## a-SiO₂ surface with an areal OH density of 4.1 × 10¹⁴ cm⁻², reaction O-H* + SiH3Cl → O-SiH3* + HCl (first ligand exchange), periodic cell with a 1.45 nm² cross section
HSE06-D3(BJ)//r2SCAN+rVV10 results
remark: one patch of a glass that a learned potential made
lowest unoccupied energy level of the product slab with respect to vacuum, without any gaseous by-product: -1.44 eV